First-principles data

formula, symmetry, functional, remark, ΔE relative to the P4/mmm ordered structure (33% unlike pairs) [meV per atom]
Hf2SrBaO6, "Fm-3m, #225", DFT (LDA), -, 3.246
Mg6AuAg, I4/mmm, EAM (force field), doubtful, 0.346